Q: What does one-shot HSE06 on r2SCAN+rVV10 orbitals and geometries give for a free-standing (111) slab of polar orthorhombic (Pca21) Hf0.5Zr0.5O2 with 2 cation layers (polar axis c, Hf and Zr in alternate planes, with 4 × (O replaced by 2 F) on each face per 45 Å² cell) (remark: not checked against measurements; it may have no barrier to the lower form; only metastable; the k-mesh can miss a band edge)?
A: The ionisation energy of the positively polarised face is 10.24 eV, the ionization potential of the negatively polarized surface is 10.67 eV, the χ (P⁺ surface) is 4.46 eV, the electron affinity (negative polarization face) is 4.89 eV and the calculated band-gap energy (counting any surface states) is 5.77 eV.

Q: What does r2SCAN+rVV10 give for a free-standing (011) film of 8 cation layers cut from monoclinic (P21/c) ZrO2 (at -3% biaxial strain, bare) (remark: not checked against measurements; the k-mesh can miss a band edge)?
A: The E_vac − E_VBM averaged over both surfaces is 7.23 eV, the Eea averaged over the two sides is 2.96 eV and the calculated band-gap energy (counting any surface states) is 4.26 eV.

Q: What does one-shot HSE06 on r2SCAN+rVV10 orbitals and geometries give for a free-standing (110) film of 7 cation layers cut from zinc blende (F-43m) GaN (indexed on a 4.5 × 4.5 × 4.5 Å cell, bare) (remark: this method missed its lab check; the k-mesh can miss a band edge)?
A: The ionisation potential from the bulk valence band maximum averaged over the two faces is 6.72 eV.

Q: What does HSE06 on r2SCAN+rVV10 geometries give for a free-standing (111) film of 3 cation layers cut from polar orthorhombic (Pca21) HfO2 (polar axis c, with 4 H2O taken up on each face and 1 × (H⁺ taken off on the positive face and H⁺ added on the negative face) per 45 Å² cell) (remark: this method missed its lab check; some molecules are loosely bound and turn easily; sensitive to the arrangement of H; the k-mesh can miss a band edge)?
A: The depth of the bulk valence band maximum below the vacuum level of the positive polar face is 6.96 eV and the IE from the bulk valence band edge (P⁻ face) is 6.03 eV.

Q: What does one-shot HSE06 on r2SCAN+rVV10 orbitals and geometries give for a free-standing (001) slab of polar orthorhombic (Pca21) HfO2 with 6 cation layers (polar axis c, 1×2 cell, with 2 × (OH⁻ added on the positive face and H⁺ added on the negative face), doped with 1 Ce for Hf per 52 Å² cell, dopants in the middle layers) (remark: not checked against measurements; includes a lasting rearrangement of the host; sensitive to the arrangement of H; the k-mesh can miss a band edge)?
A: The ionisation energy of the positively polarised face is 7.65 eV, the ionization potential of the negatively polarized surface is 6.37 eV, the χ (P⁺ surface) is 2.93 eV, the electron affinity (negative polarization face) is 1.65 eV and the calculated band-gap energy (counting any surface states) is 4.71 eV.

Q: What does one-shot HSE06 on r2SCAN+rVV10 orbitals and geometries give for a free-standing (101) film of 6 cation layers cut from tetragonal (P42/nmc) HfO2 (indexed on a 3.6 × 3.6 × 5.2 Å cell, bare, doped with 2 Al for Hf and 1 O vacancy per 45 Å² cell, dopants in the second cation layer) (remark: not checked against measurements; the doped film is only metastable; the k-mesh can miss a band edge)?
A: The E_vac − E_VBM at the surface closest to the dopants is 7.06 eV, the ionisation energy of the far face is 7.90 eV, the χ (dopant-side surface) is 1.98 eV, the electron affinity Eea of the film face away from the dopants is 2.82 eV and the calculated band-gap energy (counting any surface states) is 5.08 eV.

Q: What does one-shot HSE06 on r2SCAN+rVV10 orbitals and geometries give for a freestanding (110)-oriented rutile TiO2 (P42/mnm) film 4 cation layers thick (2×1 cell, with 2 HCl taken up on each face per 38 Å² cell) (remark: this method missed its lab check; sensitive to the arrangement of H; the k-mesh can miss a band edge)?
A: The ionisation potential from the bulk valence band maximum averaged over the two faces is 8.15 eV.